First-principles data

At the r2SCAN shifted to the HSE06 gap level, WSb2O6 (space group P-1) shows a refractive index for 589 nm light polarised at an angle of 43° to the b-axis of 2.31, a refractive index n at 39° from [100] (λ = 589 nm) of 2.39 and a principal index of refraction at λ = 589 nm with vibration direction 45° from c of 2.55.
At the r2SCAN shifted to the HSE06 gap level, LaCeAg2O2Te2 (space group P4mm) shows a no(589 nm) of 2.67 and a refractive index n in the crystallographic c direction at λ = 589 nm of 2.72.